According to PBEsol, KAsO2 (potassium metaarsenite) [R-3m, no. 166] (remark: doubtful: it includes the strain energy of another functional's geometry) has a ΔHf of -1.26 eV atom⁻¹.

According to r²SCAN, ScAs (scandium monoarsenide) [P63/mmc, no. 194] (initially wurtzite) has a ΔHf of -1.40 eV atom⁻¹. Experimentally, ScAs (NaCl structure, Fm-3m) has a formation enthalpy of -65.2 kcal/mol.

According to LDA, PbSrNb2O6 [P4/mmm, no. 123] (remark: doubtful: it includes the strain energy of another functional's geometry) has a ΔHf of -2.73 eV atom⁻¹.

At the PBEsol level, Au3Sn3Si [Cm, no. 8] shows a ΔHf of -0.11 eV atom⁻¹.